DFT results

Q: What does DFT-PBEsol give for a substitutional chromium impurity at the titanium site in rutile TiO2 (1 in 8)?
A: The calculated HOMO-LUMO gap is 0.000 eV.

Q: What does DFT-HSE06 give for a neutral vacant fluorine site (site 1 of 2) in PbGe2F6 (C2/m) (36-atom cell)?
A: The calculated HOMO-LUMO gap is 1.695 eV, the net spin magnetic moment per cell is 1 Bohr magnetons and the maximum local spin moment is 0.083 Bohr magnetons.

Q: What does DFT-HSE06 give for a neutral vacant arsenic site (site 2 of 2) in Ga5N2PAs2 (Cm) (30-atom cell) (remark: doubtful: the moment doesn't fit the electron count, so bands are partly filled on this k-mesh)?
A: The calculated HOMO-LUMO gap is 0.000 eV, the net spin magnetic moment per cell is 1.5 Bohr magnetons and the maximum local spin moment is 0.163 Bohr magnetons.

Q: What does DFT-HSE06 give for a substitutional copper impurity at the calcium site in powellite (CaMoO4) (1 in 4)?
A: The calculated HOMO-LUMO gap is 3.363 eV, the net spin magnetic moment per cell is 1 Bohr magnetons and the maximum local spin moment is 0.781 Bohr magnetons.

Q: What does DFT-HSE06 give for a neutral vacant silicon site (site 4 of 5) in Ge7Si5 (Pm) (24-atom cell)?
A: The calculated HOMO-LUMO gap is 0.000 eV.

Q: What does LC-ωPBE give for a substitutional rhodium impurity at the palladium site in Ca2PdH4 (I4/mmm) (1 in 5) (remark: doubtful: the run may have ended in a false, metastable or unconverged electronic or spin state)?
A: The calculated HOMO-LUMO gap is 0.000 eV, the net spin magnetic moment per cell is 0.500 Bohr magnetons and the maximum local spin moment is 0.385 Bohr magnetons.

Task: estimate the DFT-HSE06 result for a neutral vacant phosphorus site (site 3 of 3) in In6P3As2Sb (Pm) (24-atom cell) (remark: doubtful: the moment doesn't fit the electron count, so bands are partly filled on this k-mesh).
Answer: calculated HOMO-LUMO gap 0.000 eV, net spin magnetic moment per cell 0.750 Bohr magnetons and maximum local spin moment 0.097 Bohr magnetons

Q: What does rev-vdW-DF2 give for a substitutional germanium impurity at the titanium site in alpha2-Ti3Al (1 in 18)?
A: The calculated HOMO-LUMO gap is 0.000 eV.

Q: What does GW (G0W0@HSE06) give for a substitutional bismuth impurity at the germanium site in orthorhombic CuGeO3 (12.5% Bi) (remark: not the ground state)?
A: The calculated HOMO-LUMO gap is 2.480 eV.

Task: estimate the DFT-PBEsol result for a substitutional antimony impurity at the tellurium site in Zn4S3Te (Amm2) (1 in 4).
Answer: calculated HOMO-LUMO gap 0.000 eV

Q: What does optB88-vdW give for a substitutional phosphorus impurity at the oxygen site (site 2 of 4) in MgZrTa2O8 (P2) (1 in 16)?
A: The calculated HOMO-LUMO gap is 0.311 eV.

Task: estimate the MS-PBEl result for Hg6ZnSe3Te4 (Cm).
Answer: calculated HOMO-LUMO gap 0.000 eV

Task: estimate the DFT-r2SCAN result for a neutral nitrogen interstitial defect in TiTe (I41md) (36-atom cell).
Answer: calculated HOMO-LUMO gap 0.000 eV

Task: estimate the MGGAC result for a substitutional beryllium impurity at the ruthenium site in TiSi2-type RuAl2 (1 in 8).
Answer: calculated HOMO-LUMO gap 0.000 eV

Q: What does DFT (LDA) give for Bi substituting for Te (site 3 of 7) in Cd2Hg3Zn2Te7 (Cm) (1 in 21)?
A: The calculated HOMO-LUMO gap is 0.000 eV.

Task: estimate the RS-DDH result for a neutral vacant francium site in FrNbOBr4 (C2) (35-atom cell).
Answer: calculated HOMO-LUMO gap 1.996 eV, net spin magnetic moment per cell 1 Bohr magnetons and maximum local spin moment 0.460 Bohr magnetons

Task: estimate the DFT-r2SCAN result for Sr2MnAsO6 (I4/m).
Answer: calculated HOMO-LUMO gap 0.000 eV

Task: estimate the B1WC result for a substitutional selenium impurity at the chlorine site (site 2 of 2) in InClBr2 (P1) (1 in 8).
Answer: calculated HOMO-LUMO gap 1.817 eV, net spin magnetic moment per cell 1 Bohr magnetons and maximum local spin moment 0.546 Bohr magnetons

Q: What does r2SCAN+rVV10 give for a neutral vacant antimony site (site 5 of 6) in In2GaAl3Sb6 (Pm) (24-atom cell)?
A: The calculated HOMO-LUMO gap is 0.000 eV.

Q: What does DFT-HSE06 give for HgSnS (P-1)?
A: The calculated HOMO-LUMO gap is 0.000 eV.

Q: What does DFT-HSE06 give for a substitutional bromine impurity at the selenium site (site 2 of 4) in Cd3Zn5Se4Te4 (R3m) (8.33% Br)?
A: The calculated HOMO-LUMO gap is 0.000 eV.

Q: What does DFT-r2SCAN give for Mg substituting for Si (site 3 of 7) in GeSi7 (Cm) (14.3% Mg)?
A: The calculated HOMO-LUMO gap is 0.000 eV.

Task: estimate the HISS+SOC result for AgIn2Po3At (P1) (remark: doubtful).
Answer: calculated HOMO-LUMO gap 0.181 eV

Task: estimate the HSE12 result for Sr substituting for Ba in BaCuP2O7 (P-1) (1 in 4).
Answer: calculated HOMO-LUMO gap 4.982 eV, net spin magnetic moment per cell 4 Bohr magnetons and maximum local spin moment 0.826 Bohr magnetons